PBEsol predicts that CoCuOSe (space group R3m) has an average electron effective mass of 0.47 m_e.
r2SCAN gives Si2GeO6 (space group C222) (-1% biaxial strain in the (001) plane) an average electron effective mass of 0.54 m_e.
PBE gives AlIn2N5Sc2 (space group C2/m) an average electron effective mass of 0.52 m_e.
PBE gives MgZn5O6 (space group P-3m1) an average electron effective mass of 0.20 m_e.
PBE predicts that wurtzite MgO (space group P63mc) has an average electron effective mass of 0.33 m_e.
rev-vdW-DF2 gives K2CdF2Br2 (space group P4/mmm) an average electron effective mass of 0.41 m_e.
PBE+D3 gives AlCl8Mg2Tl (space group Cmmm) an average electron effective mass of 0.64 m_e.
PBEsol gives SSeZn2 (space group P3m1) (-0.8% isotropic strain within the (0001) plane) an average electron effective mass of 0.13 m_e.
PBEsol predicts that Al2Ga3N5 (space group R3m) (-0.75% isotropic strain within the (0001) plane) has an average electron effective mass of 0.22 m_e.
LDA predicts that CdInO4Sc (space group Imma) (uniaxial [100] strain of +3%) has an average electron effective mass of 0.24 m_e.
PBE+rVV10L gives HgI4Pb (space group R-3m) an average electron effective mass of 0.50 m_e.
vdW-DF gives Ga3In2N5 (space group C2) an average electron effective mass of 0.05 m_e.
GLLB-SC gives Al4GaN6Y (space group Cm) (+3% isotropic strain within the (100) plane) an average electron effective mass of 0.28 m_e.
PBE gives MgPb4Se3Te2 (space group Cm) ([100], [010] shear strain component = +0.75%) (remark: doubtful) an average electron effective mass of 0.21 m_e.
PBE+D3(BJ) gives AlB4Ga3N4P4 (space group P-6m2) (remark: doubtful: the gap is so narrow that the bands may be inverted) an average electron effective mass of 0.11 m_e.
PBE predicts that AlGaIn2Te6 (space group P1) has an average electron effective mass of 0.17 m_e.
PBE predicts that O3W (space group P4/nmm) (-3% isotropic strain within the (001) plane) (remark: doubtful) has an average electron effective mass of 0.26 m_e. In the lab, unstrained O3W (P21/c) shows an electron mass of 0.9 m_e (298 K, approximate value).
r2SCAN predicts that O2Ti (space group P3_221) (+1.2% isotropic strain within the (11-20) plane) has an average electron effective mass of 1.20 m_e. Measurements on unstrained O2Ti (anatase, I41/amd) find an electron mass of 1 m_e (approximate).
r2SCAN predicts that TlSe-type KInS2 (space group I4/mcm) has an average electron effective mass of 0.31 m_e.
PBEsol predicts that Mg3S4Zn (space group C2/m) ((010) plane strained biaxially by +2.4%, remaining dimensions unchanged) has an average electron effective mass of 0.33 m_e.
LDA gives B3 AlP an average electron effective mass of 0.32 m_e.
GLLB-SC predicts that Cl2NbS2 (space group C2/m) has an average electron effective mass of 1.91 m_e.
PBEsol gives BaO6PbSnZr (space group Pmm2) an average electron effective mass of 0.45 m_e.
rev-vdW-DF2 gives Ge2SbScTe5 (space group P3m1) (remark: doubtful) an average electron effective mass of 0.26 m_e.
GLLB-SC gives Zn5Se2Te3 (space group Cm) an average electron effective mass of 0.10 m_e.
PBE+D3(BJ) predicts that MgS2Te2Zn3 (space group P3m1) has an average electron effective mass of 0.14 m_e.
PBE predicts that Hf3O8Sn (space group Pmm2) (uniaxial [100] strain of -2%) has an average electron effective mass of 0.46 m_e.
GFN1-xTB (tight binding) predicts that AlB5N6 (space group R32) ((0001) plane strained biaxially by +2%, remaining dimensions unchanged) has an average electron effective mass of 1.29 m_e.
PBEsol predicts that O6Pb2TiZr (space group Amm2) (remark: doubtful) has an average electron effective mass of 0.31 m_e.
PBE predicts that Ta2O5 (space group Pmm2) has an average electron effective mass of 0.57 m_e.
r2SCAN+rVV10 gives Pb4SSeTe2 (space group Pm) (remark: doubtful) an average electron effective mass of 0.80 m_e.
rev-vdW-DF2 predicts that F2O2W (space group Pmc2_1) ((100) plane strained biaxially by +2%, remaining dimensions unchanged) (remark: doubtful) has an average electron effective mass of 1.03 m_e.